First-principles data

* WMoTe2Se2 in P-6m2: r2SCAN+rVV10 field gradient Vzz (W) -14.5 ×10²¹ V/m², field gradient's asymmetry (W) 0.00, field gradient Vzz (Mo) -8.61 ×10²¹ V/m², field gradient's asymmetry (Mo) 0.00, quadrupole coupling size (Mo) 4.58 MHz, highest NQR line (Mo) 1.37 MHz